## non-defective Si-O bond near the SiO2-on-Si0.75Ge0.25(001) interface (Si0.75Ge0.25 strained to Si), 0.6 Å into the Si0.75Ge0.25 from interface 1, total charge 0, reaction: Si-O + HF → Si-F + H-O
r²SCAN + harmonic transition-state theory results
remark: one path at one site in one model; only H's modes are counted, with one too many at the saddle; no tunnelling; not checked against measurements
deuterium kinetic isotope effect (kH/kD) on the forward rate constant at 125 °C: 1.5
deuterium kinetic isotope effect (kH/kD) on the forward rate constant at 400 °C: 1.3
reverse-rate isotope ratio, H over D, at T = 125 °C: 1.8
reverse-rate isotope ratio, H over D, at T = 400 °C: 1.4